Calculations on TlSe-type InGaTe$_2$ with LDA (remark: doubtful: it includes the strain energy of another functional's geometry) yield an E$_{form}$ of -0.25 eV atom⁻¹.

With optB86b-vdW, we obtain for I substituting for Te in Nb3Te in Pm-3n (1 in 8) (remark: doubtful: it includes the strain energy of another functional's geometry) a ΔE$_{sub}$ of 1.68 eV.

Calculations on tetragonal Sc$_5$SiSe$_4$ in No. 87 with GGA-PBEsol yield a mean atomic volume of 19.8 Å3/atom.

Calculations on Fr5BrClI3 in Cm with SOGGA yield an enthalpy of mixing ΔH$_{mix}$ from the C2/m end members Fr$_5$Br$_2$I$_3$ and Fr$_5$Cl$_2$I$_3$ of 0.272 meV per atom.

Calculations on tetragonal Cd$_3$Hg$_2$S$_4$Se (100) in No. 119 (6.3-Å-thick slab) with HSE yield a calculated energy band gap of 1.83 eV.

Calculations on tetragonal Sr$_2$MgAg$_3$Bi$_4$ in No. 115 with r²SCAN yield a near-Fermi-level density of states (DOS, window half-width ≈ 0.4 eV) of 0.138 states/eV per atom.

With GGA-PBEsol, we obtain for Co substituting for As in Ni5GaAs in P4/mmm (1 in 4) a ΔE$_{sub}$ of 3.18 eV.

With r²SCAN, we obtain for RhPt3In in Cmcm a mean atomic volume of 15.7 Å3/atom.